DFT results

Task: estimate the MACE-MPA-0 (machine-learned potential) result for Pb1 Pt2 Sc1 (space group Cmcm, no. 63).
Answer: shear modulus (Hill average) 28.31 GPa, Young's modulus (Hill average) 76.90 GPa, Poisson's ratio (Hill average) 0.358, longitudinal speed of sound in a polycrystal 3.116 km/s, transverse speed of sound in a polycrystal 1.464 km/s and elastic Debye temperature 180.2 K

Q: What does MACE-MPA-0 (machine-learned potential) give for Al4 Hf2 Y1 (space group I4/mmm, no. 139) (+1.6% (001) biaxial strain, out-of-plane dimension fixed)?
A: The energy relative to the unstrained cell is 7.043 meV/atom and the mean in-plane stress, positive in tension is 3.403 GPa.

Q: What does PET-MAD-S 1.6+D3(BJ) (machine-learned potential) give for chalcopyrite AgGaS2 (space group I-42d) (+2.4% biaxial strain in the (100) plane)?
A: The energy relative to the unstrained cell is 4.172 meV/atom and the mean in-plane stress, positive in tension is 1.271 GPa.

Q: What does DFT-r2SCAN give for Ag2 Ra1 S4 Si1 (space group I222, no. 23)?
A: The hole mass (harmonic mean over directions) is 0.474 m_e.

Task: estimate the rev-vdW-DF2 result for C1 Cu1 N1 (space group P6mm, no. 183).
Answer: onset of strong absorption (10 per μm) 2.073 eV, reflectance at 589 nm 24.06 %, refractive index at 589 nm 2.824, extinction coefficient at 589 nm 0.501, refractive index at 193 nm 1.588 and extinction coefficient at 193 nm 1.041
In experiments on C1 Cu1 N1 (orthorhombic, C2221), the refractive index is 1.8 (at 589 nm, middle principal value).

Task: estimate the DFT-r2SCAN result for As1 In3 Sb2 (space group Cm, no. 8) (+1.6% axial strain in the [010] direction).
Answer: calculated band gap 0.0 eV

Task: estimate the DFT (LDA) result for Mg4 O8 Si1 Sn1 (space group P3m1, no. 156).
Answer: hole mass (harmonic mean over directions) 3.233 m_e

Task: estimate the PET-OMat-S (machine-learned potential) result for Cd1 Co2 Mg1 O4 (space group Cmmm, no. 65).
Answer: lowest optical phonon at the zone centre (negative if imaginary) 106.7 cm⁻¹